Computed values

| formula | symmetry | method | energy of formation [eV/atom] |
|---|---|---|---|
| MnNi6As | No. 123 | DFT (r2SCAN) | -0.17 |
| Ti2TaC3 | Pnma | DFT (PBEsol) | -0.89 |
| KBaAsO4 | No. 62 | DFT (r2SCAN) | -2.29 |
| potassium bismuth tungstate | No. 15 | DFT (r2SCAN) | -2.19 |